When C1 Lu3 Tl1 (#221) is calculated with LDA, the lowest Γ-point phonon frequency excluding acoustic modes (imaginary reported as negative) is 79.76 cm⁻¹.

When Al2 As1 In2 N3 (#25) is calculated with HSE06, the lowest Γ-point phonon frequency excluding acoustic modes (imaginary reported as negative) is 70.65 cm⁻¹.